Computed values

AgRh$_{5}$Co$_{6}$Al$_{4}$ [Cm, #8] / PET-OMat-S (machine-learned potential) (remark: doubtful: the cell and its end members may not have kept one structure) / formation energy referenced to the Pm phases of Rh$_{3}$Co$_{3}$Al$_{2}$ and Ag$_{3}$Co$_{3}$Al$_{2}$: 25.90 meV per atom